Crystal, Symmetry, Theory, Remark, DOS within ~0.4 eV of EF [states/eV per atom]
Ca3Ga5, No. 11, r²SCAN-L, -, 0.296
Sr2PdCuAs2, No. 187, r²SCAN, "doubtful: the k-mesh, or the interpolation on it, may be too coarse", 0.261